DFT results

According to LDA, HfZrAs4 (Pmn21) (-3% biaxial strain in the (100) plane) has a volume per atom of 17 Å^3/atom.